r²SCAN ΔSCF run on beta-Ga2O3 (C2/m), Ca on Ga's site next to interstitial H, charge 0, on the Ga site with 6 O at 1.94 to 2.07 Å, atom: Ca with 6 O at 2.15 to 2.32 Å, part of the defect (remark: such values missed their lab check, which had only other elements) finished: Ca 2p core-level shift with respect to Ca_Ga in the -1 charge state = 0.79 eV, Ca 2p BE shift due to initial-state effects, relative to the Ca-on-Ga defect at q = -1 = 0.77 eV, final-state screening term in ΔE_B(Ca 2p) relative to Ca_Ga(q = -1) = 0.02 eV
HSE06 on r²SCAN geometries run on InAlP2 (P-4m2) with Sn on 6.25% of the In sites (6.8×10²⁰ cm⁻³), ordered alloy, periodic array of neutral dopants, at the undoped r2SCAN lattice, no spin-orbit coupling (remark: not checked against measurements; its carriers are neither clearly free nor bound) finished: computed doped-minus-undoped band gap difference using the host-like band edges = -0.029 eV
DFT (LDA) run on antipolar orthorhombic (Pbca) ZrO2 with S on 3.12% of the anion sites, variable-cell relaxation to zero stress, Zr32O62S2 supercell (remark: not checked against measurements) finished: relative energy with respect to the ferroelectric Pca2_1 phase = -20.5 meV per formula unit
DFT-r2SCAN run on indium gallium oxide (amorphous, 1 In per 2 Ga), O atom (bonded to 1 In and 2 Ga; 3.88 Å from the defect) at an O vacancy (charge +2; the missing O was bonded to 1 In and 2 Ga; nearest metals Ga at 1.8 Å, In at 2.1 Å, Ga at 2.6 Å, Ga at 3.2 Å and In at 3.3 Å) (remark: not checked against measurements; a learned potential made the glass; includes a lasting rearrangement of the glass; without the cell's charged background, about 0.2 eV higher per unit of positive charge; with the core hole its sign may differ) finished: initial-state O 1s core-level shift (CLS) from the mean O binding energy in the defect-free film = 0.50 eV, ΔE_B(O 1s, initial state) with respect to the same site in the defect-free cell = -0.07 eV
PBE0-D3(BJ)//ωB97X-D3(BJ) run on gas-phase dissociative ionization e⁻ + CrO2H(NMe2) → CrO2H + NMe2⁺ (rearranged) + 2 e⁻ (remark: not checked against measurements; the double hybrid and the other functionals disagree) finished: 0 K thermochemical threshold energy = 9.02 eV
RPBE on r²SCAN+rVV10 geometries run on short-circuited Ir(111)/Hf0.5Zr0.5O2(111)/Ir(111) capacitor with the film in the ferroelectric Pca2_1 phase, 6 cation planes thick, ordered alloy, fcc Ir strained to fit the film, abrupt single-domain model, polarization counted from cubic fluorite, with 1/2 O added and 1/2 H added for each outermost cation at its top interface (remark: not checked against measurements) finished: difference in electron barrier height averaged over both contacts (upward minus downward polarisation) = 0.11 eV, E_up − E_down per unit area = -0.14 J m⁻²
LAK on r²SCAN geometries run on non-crystalline In–Ga–Zn oxide with [In]:[Ga]:[Zn] = 1:4:1, O atom (neighbours Ga at 1.87 Å (which has 4 O), Ga at 1.92 Å (4 O), Ga at 1.93 Å (3 O); 2.7 Å from the defect) at an O vacancy holding one H (charge 0; as H on metal; the missing O was bonded to 1 In and 2 Ga; nearest metals Ga at 1.7 Å, In at 2.2 Å, Ga at 2.9 Å, Ga at 3.2 Å and Ga at 3.6 Å) (remark: not checked against measurements; a learned potential made the glass; it may ionize in a larger cell; this form is never the stable one in HSE06) finished: ¹⁷O isotropic hyperfine coupling constant = -149 MHz, smallest-magnitude principal value of the ¹⁷O hyperfine tensor = -134 MHz, principal ¹⁷O hyperfine coupling constant of intermediate magnitude = -135 MHz, ¹⁷O hyperfine coupling A_zz (largest-magnitude principal value) = -176 MHz
r²SCAN on HSE06 geometries run on AlN (aluminium nitride), Sr at the Al position, charge +1, spin 1, about Cs symmetry, nucleus: N with 4 Al at 1.85 to 1.90 Å, 2.78 Å from the atom with the most spin, mean of 2 alike (remark: the sign means little, as η is near 1) finished: quadrupolar coupling constant C_Q for nitrogen-14 = 0.10 MHz